Computed values

Na3LaS3 (Pm-3m); HSE; calculated band gap 2.78 eV